Calculated properties

Compound  Space group  Functional  Result
C$_{26}$H$_{16}$N$_{4}$O$_{4}$  P$\bar{1}$  r²SCAN+rVV10  mean Bader basin volume (C) 8.9 Å³; mean Bader basin volume (H) 6.2 Å³; mean Bader basin volume (O) 17.2 Å³; mean Bader basin volume (N) 13.8 Å³
Ac4Cu3GaO12  Im-3m  r2SCAN  mean Bader basin volume (Cu) 7.2 Å³; mean Bader basin volume (Ga) 6.5 Å³; mean Bader basin volume (Ac) 19.5 Å³; mean Bader basin volume (O) 11.3 Å³
HgTl$_{2}$I$_{2}$Br$_{2}$  Ama2  r²SCAN+rVV10  mean Bader basin volume (Tl) 31.5 Å³; mean Bader basin volume (Hg) 25.1 Å³; mean Bader basin volume (I) 44.7 Å³; mean Bader basin volume (Br) 35.6 Å³
Ir$_{3}$NiSr$_{2}$Si$_{4}$  P$\bar{4}$m2  r2SCAN  mean Bader basin volume (Sr) 16.2 Å³; mean Bader basin volume (Ni) 14.4 Å³; mean Bader basin volume (Ir) 25.2 Å³; mean Bader basin volume (Si) 12.9 Å³
Al$_{2}$CuCa$_{2}$  Immm  r2SCAN  mean Bader basin volume (Ca) 15.9 Å³; mean Bader basin volume (Cu) 30.7 Å³; mean Bader basin volume (Al) 26.2 Å³
Cu2AsS4  I-42m  r2SCAN  mean Bader basin volume (Cu) 13.2 Å³; mean Bader basin volume (As) 14.7 Å³; mean Bader basin volume (S) 24.7 Å³
ZnRh$_{2}$Fe  Fm$\bar{3}$m  r2SCAN  mean Bader basin volume (Fe) 10.1 Å³; mean Bader basin volume (Rh) 16.2 Å³; mean Bader basin volume (Zn) 10.4 Å³
Ir$_{3}$VTi$_{2}$  Pmmm  r2SCAN  mean Bader basin volume (Ti) 9.0 Å³; mean Bader basin volume (V) 9.0 Å³; mean Bader basin volume (Ir) 20.1 Å³
Sn$_{3}$La$_{5}$Se  P6$_{3}$/mcm  r2SCAN  mean Bader basin volume (La) 25.8 Å³; mean Bader basin volume (Sn) 44.2 Å³; mean Bader basin volume (Se) 28.7 Å³
Sn3(P2O7)2  P-1  r²SCAN+rVV10  mean Bader basin volume (Sn) 19.4 Å³; mean Bader basin volume (P) 2.8 Å³; mean Bader basin volume (O) 15.2 Å³
SnCrLaSrO$_{6}$  Pc  r²SCAN+U  mean Bader basin volume (Sr) 15.5 Å³; mean Bader basin volume (La) 17.7 Å³; mean Bader basin volume (Cr) 7.6 Å³; mean Bader basin volume (Sn) 9.4 Å³; mean Bader basin volume (O) 12.6 Å³
PaKRb$_{2}$I$_{8}$  P$\bar{1}$  r²SCAN+rVV10  mean Bader basin volume (Rb) 29.8 Å³; mean Bader basin volume (K) 24.6 Å³; mean Bader basin volume (Pa) 20.9 Å³; mean Bader basin volume (I) 54.3 Å³
CrNiN$_{2}$  I$\bar{4}$2d  r2SCAN  mean Bader basin volume (Ni) 10.1 Å³; mean Bader basin volume (Cr) 8.2 Å³; mean Bader basin volume (N) 11.4 Å³
Rh$_{2}$CoSe$_{4}$  C2/m  r2SCAN  mean Bader basin volume (Co) 11.1 Å³; mean Bader basin volume (Rh) 15.4 Å³; mean Bader basin volume (Se) 22.1 Å³
Hf2Pd9Bi  P4/mmm  r2SCAN  mean Bader basin volume (Hf) 12.4 Å³; mean Bader basin volume (Pd) 16.8 Å³; mean Bader basin volume (Bi) 19.3 Å³
GaPd$_{2}$Ca$_{6}$  Immm  r2SCAN  mean Bader basin volume (Ca) 18.4 Å³; mean Bader basin volume (Pd) 43.2 Å³; mean Bader basin volume (Ga) 53.9 Å³
C$_{3}$H$_{4}$CdIN$_{3}$S  P2$_{1}$/c  r²SCAN+rVV10  mean Bader basin volume (Cd) 20.3 Å³; mean Bader basin volume (C) 8.6 Å³; mean Bader basin volume (N) 12.9 Å³; mean Bader basin volume (H) 6.6 Å³; mean Bader basin volume (S) 31.1 Å³; mean Bader basin volume (I) 53.9 Å³
Ca3NBr3  P21/m  r²SCAN+rVV10  mean Bader basin volume (Ca) 13.3 Å³; mean Bader basin volume (N) 22.6 Å³; mean Bader basin volume (Br) 35.8 Å³
Pt$_{6}$Fe$_{7}$  R$\bar{3}$m  r2SCAN  mean Bader basin volume (Fe) 10.1 Å³; mean Bader basin volume (Pt) 17.6 Å³
Cu$_{4}$PtPd$_{7}$  P$\bar{1}$  r2SCAN  mean Bader basin volume (Pd) 15.0 Å³; mean Bader basin volume (Pt) 16.7 Å³; mean Bader basin volume (Cu) 11.3 Å³
NH$_{4}$AuI$_{3}$  P$\bar{1}$  r²SCAN+rVV10  mean Bader basin volume (N) 15.7 Å³; mean Bader basin volume (H) 3.4 Å³; mean Bader basin volume (Au) 24.9 Å³; mean Bader basin volume (I) 45.3 Å³
AlK$_{2}$CsAs$_{2}$  Ibam  r²SCAN+rVV10  mean Bader basin volume (Cs) 40.3 Å³; mean Bader basin volume (K) 25.2 Å³; mean Bader basin volume (Al) 8.6 Å³; mean Bader basin volume (As) 50.0 Å³
SnGaCuNiLa  P4/nmm  r2SCAN  mean Bader basin volume (La) 22.1 Å³; mean Bader basin volume (Ni) 17.0 Å³; mean Bader basin volume (Cu) 16.6 Å³; mean Bader basin volume (Ga) 18.6 Å³; mean Bader basin volume (Sn) 22.0 Å³
NaTlGeF6  P312  r2SCAN  mean Bader basin volume (Na) 8.4 Å³; mean Bader basin volume (Tl) 32.5 Å³; mean Bader basin volume (Ge) 5.5 Å³; mean Bader basin volume (F) 16.5 Å³
Cr2CoPt8  C2/m  r2SCAN  mean Bader basin volume (Cr) 9.6 Å³; mean Bader basin volume (Co) 10.0 Å³; mean Bader basin volume (Pt) 16.6 Å³
InLaBa  P4/nmm  r2SCAN  mean Bader basin volume (Ba) 36.4 Å³; mean Bader basin volume (La) 31.0 Å³; mean Bader basin volume (In) 56.2 Å³
ScNiGe3  Cmmm  r2SCAN  mean Bader basin volume (Sc) 12.1 Å³; mean Bader basin volume (Ni) 14.2 Å³; mean Bader basin volume (Ge) 19.3 Å³
Bi$_{2}$Pt$_{3}$S$_{2}$  I2$_{1}$3  r2SCAN  mean Bader basin volume (Pt) 21.1 Å³; mean Bader basin volume (Bi) 23.9 Å³; mean Bader basin volume (S) 21.1 Å³
Pt$_{2}$MoTa  I4/mmm  r2SCAN  mean Bader basin volume (Ta) 12.7 Å³; mean Bader basin volume (Mo) 14.0 Å³; mean Bader basin volume (Pt) 17.9 Å³
TaK$_{5}$O$_{5}$  C2/c  r2SCAN  mean Bader basin volume (K) 19.7 Å³; mean Bader basin volume (Ta) 11.0 Å³; mean Bader basin volume (O) 18.2 Å³
NbAtCl$_{3}$  Immm  r²SCAN+rVV10  mean Bader basin volume (Nb) 13.3 Å³; mean Bader basin volume (At) 42.5 Å³; mean Bader basin volume (Cl) 29.8 Å³
Ti$_{8}$C$_{4}$O$_{3}$N  R$\bar{3}$m  r2SCAN  mean Bader basin volume (Ti) 8.0 Å³; mean Bader basin volume (C) 12.2 Å³; mean Bader basin volume (O) 11.2 Å³; mean Bader basin volume (N) 12.1 Å³